indium gallium zinc oxide in R3m, substitutional Mg on the Ga site, modeled as ordered, q = -1 defects at 1E20/cm³, no phonon scattering by electrons or holes by PBEsol (partly with r²SCAN force constants) + T-matrix and Boltzmann transport (remark: the same calculation in r2SCAN missed its lab check on dopants that give free carriers; the defect's scattering is probably a little low; the real, disordered material conducts heat much less well) => mean phonon-defect scattering rate from the force-constant change alone (0.5 THz) 0.0034 ns⁻¹, mean phonon-defect scattering rate from the force-constant change alone (1 THz) 0.047 ns⁻¹, mean phonon-defect scattering rate from the force-constant change alone (1.5 THz) 0.21 ns⁻¹, mean phonon-defect scattering rate from the force-constant change alone (2 THz) 0.90 ns⁻¹, mean phonon-defect scattering rate from the force-constant change alone (3 THz) 8.0 ns⁻¹, mean phonon-defect scattering rate from the force-constant change alone (4 THz) 12 ns⁻¹
amorphous SiO2 with 4.1 OH per nm², tetrakis(dimethylamido)hafnium adsorbed on a full inhibitor layer of acetic acid (bound by AcOH + OH* → C2H3O2* + H2O; 3.4 per nm²), less one molecule per cell,, 1.45 nm² cell, gas at 10 Pa by transition-state theory on HSE06-D3(BJ)//r²SCAN+rVV10 (remark: not checked against measurements; one patch of a glass that a learned potential made; the slab has a lower form; with estimated vibrations) => log10 of the equilibrium fractional coverage by the intact molecule, ignoring reactions (250 °C) -10.7